At the transition-state theory on r2SCAN on r2SCAN+rVV10 geometries level, one NH3 molecule in organosilicate glass (SiCOH) with CH3/Si = 1/3 (Si₃₀C₁₀O₅₅H₃₀ model) (remark: not checked against measurements; the glass is a bond-switching model; may hold only below about 10^5 Pa; uncertain by an order of magnitude or more; a real film may be far more permeable; in some cells what the saddle joins is unconfirmed, or a lower path may be missing, or the top is approximate, as no saddle converged) shows a base-10 logarithm of the dilute-gas permeability P in mol/(m s Pa) at 25 °C, median across 5 cells of -23.7.
At the transition-state theory on r2SCAN+rVV10 level, one H2O molecule in SiO₂ (amorphous, low density) (passing through a ring of 9 Si and 9 O at one periodic cell's bottleneck, centred 2.33 Å from the nearest atom of the undisturbed structure, closest contact 1.86 Å between H of the gas and O of the glass) (remark: not checked against measurements; the glass is a bond-switching model; may hold only below about 10^5 Pa; uncertain by an order of magnitude or more; a real film may be far more permeable) shows a log10 permeability coefficient (mol m⁻¹ s⁻¹ Pa⁻¹) for that cell at 25 °C, dilute gas of -16.1.
According to transition-state theory on PBE0-D3(BJ) on r2SCAN+rVV10 geometries, one CO2 molecule in borophosphosilicate glass with three B and two P to 14 Si (modelled as Si28B6P4O75) (remark: not checked against measurements; the glass is a bond-switching model; may hold only below about 10^4 Pa; uncertain by an order of magnitude or more; a real film may be far more permeable) has a base-10 logarithm of the dilute-gas permeability P in mol/(m s Pa) at 25 °C, median across 5 cells of -33.3.
According to transition-state theory on r2SCAN+rVV10, one NH3 molecule in amorphous hydrogenated silicon carbonitride (a-SiCN:H) containing 21 at.% hydrogen (Si₄₆N₃₂C₂₆H₂₈ model) (remark: not checked against measurements; the glass is a bond-switching model; may hold only below about 10^0 Pa; for the intact gas, which may also react with the glass; uncertain by an order of magnitude or more; a real film may be far more permeable; in some cells one of the path's saddles is unconfirmed, so the barrier may be too low, or a lower path may be missing, or counted from a lower form of the glass) has a base-10 logarithm of the dilute-gas permeability P in mol/(m s Pa) at 25 °C, median across 5 cells of -49.5.
At the transition-state theory on r2SCAN on r2SCAN+rVV10 geometries level, one H2O molecule in amorphous SiBCN with 8% H (modelled as Si28B24N54C8H10) (remark: not checked against measurements; the glass is a bond-switching model; for the intact gas, which may also react with the glass; may be too low, as a cell with no path isn't counted; uncertain by an order of magnitude or more; a real film may be far more permeable; in some cells what the saddle joins is unconfirmed, or the barrier is only a lower bound for its path, or a lower path may be missing, or the gas only turns or shifts at the saddle) shows a base-10 logarithm of the dilute-gas permeability P in mol/(m s Pa) at 200 °C, median across 4 cells of -21.5 and a base-10 logarithm of the dilute-gas permeability P in mol/(m s Pa) at 400 °C, median across 4 cells of -19.8.
According to transition-state theory on r2SCAN+rVV10, one Ar atom in amorphous SiOCN (hydrogen content 11 at.%, cell composition Si₄₀O₄₀N₁₈C₁₀H₁₄) (at the migration bottleneck of one glass model, inside a ring with 7 Si, 2 N and 5 O members, centred 1.81 Å from the nearest atom before gas insertion, tightest contact 2.50 Å from guest Ar to host O) (remark: not checked against measurements; the glass is a bond-switching model; uncertain by an order of magnitude or more; a real film may be far more permeable) has a log10 permeability coefficient (mol m⁻¹ s⁻¹ Pa⁻¹) for that cell at 200 °C, dilute gas of -42.6 and a log10 permeability coefficient (mol m⁻¹ s⁻¹ Pa⁻¹) for that cell at 400 °C, dilute gas of -34.2.
At the transition-state theory on r2SCAN+rVV10 level, one N2 molecule in a-SiC:H with 42 at.% H (modeled as Si₄₀C₄₄H₆₀) (in one cell's bottleneck window, ringed by 9 silicon and 9 carbon atoms, centered 1.51 Å from the nearest atom of the unperturbed matrix, closest approach 1.86 Å between nitrogen and hydrogen) (remark: not checked against measurements; the glass is a bond-switching model; the top is approximate, as no saddle converged; uncertain by an order of magnitude or more; a real film may be far more permeable) shows a log10 permeability coefficient (mol m⁻¹ s⁻¹ Pa⁻¹) for that cell at 25 °C, dilute gas of -49.6, a log10 permeability coefficient (mol m⁻¹ s⁻¹ Pa⁻¹) for that cell at 200 °C, dilute gas of -37.0 and a log10 permeability coefficient (mol m⁻¹ s⁻¹ Pa⁻¹) for that cell at 400 °C, dilute gas of -30.5.
At the transition-state theory on PBE0-D3(BJ) on r2SCAN+rVV10 geometries level, one Kr atom in amorphous C₉₆H₅₄ (a-C:H, [H] = 36 at.%) (remark: not checked against measurements; the glass is a bond-switching model; uncertain by an order of magnitude or more; a real film may be far more permeable) shows a base-10 logarithm of the dilute-gas permeability P in mol/(m s Pa) at 25 °C, median across 5 cells of -60.0, a base-10 logarithm of the dilute-gas permeability P in mol/(m s Pa) at 200 °C, median across 5 cells of -43.1 and a base-10 logarithm of the dilute-gas permeability P in mol/(m s Pa) at 400 °C, median across 5 cells of -34.5.